r2SCAN predicts that a Ga atom (neighbours O at 1.82, 1.83 and 1.84 Å; nearest metal Ga at 2.99 Å; 1.98 Å from the defect) with the most spin in its sphere at an O vacancy (charge +1; the missing O was bonded to 3 Ga; nearest metals Ga at 2.0 Å, Ga at 2.1 Å, Ga at 2.4 Å, Ga at 2.8 Å and Ga at 3.3 Å) in amorphous In-Ga oxide (In:Ga = 1:2) (remark: not checked against measurements; a learned potential made the glass; this method's Ga and In couplings were 30 to 70% too small in two measured radicals; the isotropic part lacks core polarization; this form is never the stable one in HSE06) has an isotropic component of the ⁶⁹Ga hyperfine coupling tensor of 1519 MHz, a principal hyperfine parameter Aii(⁶⁹Ga), smallest by absolute value of 1461 MHz, an intermediate-magnitude ⁶⁹Ga A-tensor principal component of 1464 MHz and a principal ⁶⁹Ga HFCC (largest in magnitude) of 1633 MHz. r2SCAN predicts that the As_N defect in β-Si3N4 (on the N site with 3 Si neighbours at a mean 1.74 Å, net spin 1 μB at charge -1 and 0 μB at charge -2, in a metastable form at charge -1) (remark: one charge is never the lowest (negative U); such values missed their lab check) has a Franck–Condon relaxation energy in charge state -1 after a vertical transition from charge state -2 of 0.79 eV, a SHR in charge state -1, from the geometry of charge state -2 of 18, an accepting-mode phonon energy ħΩ for charge state -1, along the -1/-2 configuration coordinate of 36 meV, a Franck–Condon relaxation energy in charge state -2 after a vertical transition from charge state -1 of 0.95 eV, a SHR in charge state -2, from the geometry of charge state -1 of 20 and an accepting-mode phonon energy ħΩ for charge state -2, along the -1/-2 configuration coordinate of 40 meV. RPBE//r²SCAN+rVV10 gives the reaction O(surface) + Cl2(g) → 2 Cl(surface) + 1/2 O2(g) on initially bare RuO2(110), after replacing 3.4 O per nm² by 2 Cl each (1.18 nm² cell) (remark: not checked against measurements; its electronic state is in doubt) an average reaction energy from zero to this coverage of -0.75 eV. PBEsol + dilute-defect thermodynamics with r²SCAN vibrations predicts that the V_Ni defect in Ni2Si in No. 62 (site of multiplicity 4 and symmetry .m., lowest such form found) (remark: the same calculation in r2SCAN missed its lab check on diffusion in compounds) has a log₁₀ of the thermal-equilibrium defect concentration per lattice site at 400 °C at exact stoichiometry of -7.0, a log₁₀ of the thermal-equilibrium defect concentration per lattice site at 400 °C for an 0.2 at.% Ni excess of -8.6 and a log₁₀ of the thermal-equilibrium defect concentration per lattice site at 400 °C for an 0.2 at.% Si excess of -2.6. r²SCAN with HSE06 band edges gives the Ni_Zn defect in ZnSe (with the pure elements as reservoirs) (remark: not checked against measurements) an energy of defect formation with the Fermi level at the gap centre of 1.44 eV and a q minimizing the formation energy E_f(q) at EF = Eg/2 above the VBM of 0.00 e. ωB97M-V//ωB97X-D3(BJ) gives the gas-phase dissociation NEt⁺ (rearranged) → CH3CHN + H⁺ (parent molecule: ethylnitrene) (remark: not checked against measurements) an energy of dissociation at 0 K of 7.85 eV. HSE06 on r²SCAN geometries predicts that hexagonal ZnO (P63mc) with B substituting for 6.25% of the Zn atoms (2.6×10²¹ cm⁻³) (periodic array of neutral dopants, at the undoped r2SCAN lattice, no spin-orbit coupling) (remark: not checked against measurements) has an EF − EC (rigid-band approximation, undoped host at the same electron concentration) of 1.760 eV and a N(EF) of the undoped host with rigid bands filled to the same electron concentration of 3.1e+21 per eV per cm³. HSE06-D3//r²SCAN+rVV10 gives Hf(OMe)4 adsorbed on bare monoclinic WO3(001) (coverage 0.92 per nm², intact) (remark: not checked against measurements; partly dissociated, with a bond stretched by over 18%; counts from the monomer, though the vapour can be largely dimers) an Ead (negative values indicate attraction to the surface) of -1.76 eV. HSE06 on r²SCAN+rVV10 geometries gives SrSnO3 crystallized in a perovskite lattice ((110) film at +2% biaxial strain, space group Pnma) (remark: not checked against measurements) a calculated electronic band gap of 3.36 eV. transition-state theory on rev-vdW-DF2//r²SCAN+rVV10 predicts that the reaction [C5H14NSi]* + Ru(EtCp)(NC4H4) → EtCp* + [C5H14NSi]Ru(NC4H4)* (Ru(EtCp)(NC4H4) = (ethylcyclopentadienyl)(pyrrolyl)ruthenium) at a full inhibitor layer of (dimethylamino)trimethylsilane (bound by SiMe3(NMe2) → SiC5H14N* + ½ H2; 1.9 per nm²) on clean Ru(0001) surface (1.57 nm² cell, gas at 10 Pa) (remark: not checked against measurements; from a constrained structure, not a true saddle; the final products' energy is unknown; with estimated vibrations) has a log10 of the net turnover frequency in s⁻¹ at 150 °C, neglecting competing reactions of -53.4, a log10 of the net turnover frequency in s⁻¹ at 250 °C, neglecting competing reactions of -43.3 and a log10 of the net turnover frequency in s⁻¹ at 350 °C, neglecting competing reactions of -36.4. HSE06 (partly with r²SCAN force constants) + T-matrix and Boltzmann transport gives the O vacancy in monoclinic Ga2O3 (threefold (two tetrahedral Ga neighbors) O site, neutral, 1e20 defects/cm³, averaged over directions) (remark: the same calculation in r2SCAN missed its lab check; probably a little high, from the phonon mesh; a lower structure may have been missed; this charge state may not be the stable one) a relative decrease in lattice thermal conductivity κL at room temperature of 9.2 % and a thermal resistivity increment ΔW (300 K) of 6.2 m K/kW. r²SCAN+rVV10 gives a surface O atom (bonded to 2 Hf, and to Si of the adsorbate; 0.6 Å below the adsorbate-free surface's top heavy atom) beside the adsorbed product of the step O-H* + SiMe3(NMe2) → O-SiMe3* + HNMe2 on hydroxylated m-HfO2(-111) slab with 2.3 singly coordinated and 2.3 bridge-bonded OH groups per nm² of surface (coverage 0.76 per nm²) (remark: the product may have lower forms) a length of the shortest oxygen–hafnium bond of 2.13 Å, a longest O–Hf bond length of 2.17 Å and an O–Si(ads) bond length of 1.66 Å. r²SCAN on PBEsol geometries gives antisite mixing between the sublattices of Ni2Al3 in No. 164 (long-range order parameter 0.00, where 1 is ordered and 0 random) (remark: the lattice partly rebuilt itself on relaxing; a cell changed shape, which a film might not allow) a density of states at the Fermi level of 0.36 states/(eV atom) and a per-atom energy increase over the pristine crystal of 0.271 eV atom⁻¹. PBEsol (partly with r²SCAN force constants) + T-matrix and Boltzmann transport predicts that the C_P defect in zinc-blende BP in No. 216 (charge -1, no free-carrier scattering, 1e20 defects/cm³) (remark: the same calculation in r2SCAN missed its lab check on dopants that give free carriers; from a small supercell, whose images affect the defect strongly) has a κ_lat at room temperature with boundary scattering (L = 20 nm) of 29.7 W m-1 K-1, a κ_lat at room temperature with boundary scattering (L = 100 nm) of 81.7 W m-1 K-1 and a κ_lat at room temperature with boundary scattering (L = 1000 nm) of 203 W m-1 K-1. PBEsol (partly with r²SCAN force constants) + T-matrix and Boltzmann transport predicts that the S_Ge defect in Ge (neutral, 1e20 defects/cm³) (remark: the same calculation in r2SCAN missed its lab check; rough, as its electronic state depends on the k-points; the host's gap nearly or wholly closes in this functional; the force constants are rough) has an average phonon-defect scattering rate at 0.5 THz due to the mass difference only of 0.0043 ns⁻¹, an average phonon-defect scattering rate at 1 THz due to the mass difference only of 0.074 ns⁻¹, an average phonon-defect scattering rate at 1.5 THz due to the mass difference only of 0.54 ns⁻¹, an average phonon-defect scattering rate at 2 THz due to the mass difference only of 3.6 ns⁻¹, an average phonon-defect scattering rate at 3 THz due to the mass difference only of 16 ns⁻¹ and an average phonon-defect scattering rate at 4 THz due to the mass difference only of 3.3 ns⁻¹. detailed balance with unit sticking on rev-vdW-DF2 predicts that SiBr3Cl(ads) on Si-terminated WSi2(112), tetragonal phase (remark: this method missed its lab check on binding energies) has a log10 of the thermal desorption rate constant k_des in s⁻¹ at 200 °C of 12.1, a log10 of the thermal desorption rate constant k_des in s⁻¹ at 300 °C of 12.8 and a log10 of the thermal desorption rate constant k_des in s⁻¹ at 400 °C of 13.4.